First-principles data

r²SCAN run on B2 GaCo(110) slab finished: electron work function = 4.85 eV
r²SCAN run on U2Cr2C3 [C2/m], (001) surface finished: electron work function = 3.46 eV
r²SCAN run on tetragonal BiVNb5(001) slab [P4/nmm] finished: electron work function = 4.27 eV
r²SCAN run on tetragonal CuZr2Sb3(001) slab [P-4m2] finished: electron work function = 4.66 eV
r²SCAN run on rhombohedral Zr2BSe(0001) slab [R-3m] finished: electron work function = 4.88 eV
r²SCAN run on D022 Ni3Ta(112) slab, no spin finished: electron work function = 4.93 eV
r²SCAN+rVV10 run on tetragonal In3BiTe4(101) slab [I4/mmm] finished: electron work function = 4.39 eV
r²SCAN run on rhombohedral Bi2Rh3S2(0001) slab [R-3m] finished: electron work function = 4.56 eV
r²SCAN run on PbP [Pmma], (010) surface finished: electron work function = 4.86 eV
GGA-PBEsol run on Ca3AlO [Pm-3m], (110) surface finished: electron work function = 2.45 eV
r²SCAN+rVV10 run on orthorhombic ThTe2S(021) slab [Cmcm] finished: electron work function = 5.31 eV
r²SCAN run on tetragonal OsB4(001) slab [P42/nmc] finished: electron work function = 5.02 eV